{"formula": "reaction YOCl(g) + e⁻ → YO⁺(g) + Cl⁻(g) + e⁻", "xc": "ωB97M-V//ωB97X-D3(BJ)", "remark": "not checked against measurements", "thermochemical threshold energy at 0 K [eV]": 7.19}
{"formula": "amorphous In-Zn oxide (In:Zn = 1:5)", "case": "In atom (bonded to 6 O; 3.82 Å from the defect) at an O vacancy (charge 0; the missing O was bonded to 3 In; nearest metals In at 1.8 Å, In at 1.9 Å, In at 2.3 Å, Zn at 3.1 Å and Zn at 3.2 Å)", "xc": "HSE06 on r2SCAN geometries", "remark": "such values missed their lab check, which had only other elements; a learned potential made the glass", "quadrupole coupling C_Q of ¹¹⁵In [MHz]": -177}
{"formula": "(Mg, Ti)-codoped w-AlN with Mg on 8.33% and Ti on 8.33% of cation sites", "case": "(0001) thin film under +3% biaxial strain, one quasirandom Al40Mg4Ti4N48 supercell", "xc": "r2SCAN+rVV10", "density [g/cm³]": 3.197, "effective polar phonon frequency (perpendicular to c) [cm-1]": 605, "effective polar phonon frequency (along c) [cm-1]": 522}
{"formula": "amorphous indium zinc oxide with an atomic In:Zn ratio of 1:2", "case": "O atom (bonded to 2 In and 1 Zn; 3.82 Å from the defect) at interstitial H (charge -1; as H on metal; nearest metals In at 1.9 Å, In at 1.9 Å, In at 3.1 Å, Zn at 3.1 Å and Zn at 3.2 Å)", "xc": "r²SCAN", "remark": "such values missed their lab check; a learned potential made the glass; usually not the lowest form at this charge; the sign means little, as η is near 1", "quadrupole coupling C_Q of ¹⁷O [MHz]": -4.77, "field-gradient asymmetry η": 0.92}
{"formula": "(10-10)-oriented β-Si3N4 with HCl adsorbed on its bare surface to an areal density of 4.5 nm⁻²", "case": "1.32 nm² slab cell", "xc": "HSE06//r2SCAN+rVV10", "remark": "a rebuilt layer, which a real surface needn't reach", "shift of the vacuum level from the unmodified surface (against the potential deep in the slab) [eV]": -0.55}
{"formula": "amorphous oxide with a metal composition of In:Ga:Zn = 5:1:6", "case": "O atom (neighbours Zn at 1.95 Å (which has 3 O), Zn at 2.15 Å (4 O), In at 2.18 Å (6 O), Zn at 2.20 Å (4 O); 2.6 Å from the defect) at an O vacancy holding one H (charge 0; as H on metal; the missing O was bonded to 2 In and 2 Zn; nearest metals Zn at 1.9 Å, Zn at 2.1 Å, In at 2.1 Å, In at 2.3 Å and In at 3.7 Å)", "xc": "HSE06 on r2SCAN geometries", "remark": "a learned potential made the glass; this form is never the stable one in HSE06", "net s spin on the atom (in its PAW sphere) [electrons]": 0.003, "net p spin on the atom (in its PAW sphere) [electrons]": 0.067}
{"formula": "non-crystalline InGaZnO4", "case": "O atom (bonded to 2 In, 1 Ga and 1 Zn; 2.47 Å from the defect) at an O vacancy holding one H (charge -1; as H on metal; the missing O was bonded to 2 In and 1 Ga; nearest metals Ga at 2.1 Å, Ga at 2.3 Å, In at 2.6 Å, In at 2.8 Å and In at 3.5 Å)", "xc": "HSE06 on r2SCAN geometries", "remark": "such values missed their lab check; a learned potential made the glass; it may ionize in a larger cell; metals trap two of the electrons, and in HSE06 such forms are almost never as stable as charge +1", "quadrupole coupling C_Q of ¹⁷O [MHz]": 2.94}
{"formula": "silanol-terminated SiO2 (α-cristobalite, (101) face) with 4.9 single ≡Si–OH sites per nm²", "case": "surface O atom (bonded to H and Si, and to Ru of the adsorbate; level with the adsorbate-free surface's top heavy atom) beside the adsorbed product of the step O-H* + Ru(EtCp)(dmpd) → O-Ru(EtCp)* + Hdmpd (dmpd = 2,4-dimethylpentadienyl), adsorbate coverage of 0.61 per nm²", "xc": "r2SCAN ΔSCF on r2SCAN+rVV10 geometries", "remark": "its lab check passed, but had no case like this; the product may have lower forms", "core-level O 1s binding energy (from the vacuum level of the adsorbate-free surface, calibrated to one measured line) [eV]": 539.21, "core-level O 1s binding-energy shift (relative to the substrate's own line) [eV]": 1.24, "initial-state part of the O 1s shift (relative to the substrate's own line) [eV]": 1.13, "final-state (screening) part of the O 1s shift (relative to the substrate's own line) [eV]": 0.11}
{"formula": "Cl_Mo in MoSi2(10-11) (hexagonal, Si termination, site depth 2.4 Å)", "case": "structural relaxation displaces chlorine from the site", "xc": "BEEF-vdW on rescaled rev-vdW-DF2 geometries", "remark": "the same calculation in rev-vdW-DF2 missed its lab check on pure metals; metastable, as a structure with a displaced host atom lies over 1 eV lower; reference state: a host atom moved far off its site", "segregation energy (from the like site 4.6 Å deep, negative if this site is favored) [eV]": 0.06}
{"formula": "gas-phase dissociative electron attachment e⁻ + GaMe(OH) → Ga(OH) + CH3⁻", "xc": "ωB97M-V//ωB97X-D3(BJ)", "remark": "not checked against measurements", "thermochemical threshold energy at 0 K [eV]": 0.80}
{"formula": "H-terminated Ge(001)-(2×1) under −3.0% in-plane strain", "case": "reaction H* + H* → H2(g) (recombinative desorption) at the two atoms of one dimer (Ge-H and Ge-H), in-plane supercell area 2.41 nm²", "xc": "RPBE//r2SCAN+rVV10", "remark": "r2SCAN+rVV10 missed its lab check on barriers", "activation barrier [eV]": 1.99, "reverse barrier (from the adsorbed products) [eV]": 1.15}
{"formula": "amorphous oxide with a metal composition of In:Ga:Zn = 2:1:3", "case": "O atom (bonded to 1 In and 2 Zn; to 1 In, 1 Ga and 2 Zn without the defect; 3.82 Å from the defect) at an O vacancy holding one H (charge -1; as H on metal; the missing O was bonded to 1 In, 1 Ga and 2 Zn; nearest metals In at 1.9 Å, Ga at 1.9 Å, Zn at 2.4 Å, Zn at 2.4 Å and Zn at 3.4 Å)", "xc": "LAK on r2SCAN geometries", "remark": "such values missed their lab check; a learned potential made the glass; it may ionize in a larger cell; metals trap two of the electrons, and in HSE06 such forms are almost never as stable as charge +1", "quadrupole coupling C_Q of ¹⁷O [MHz]": 2.44}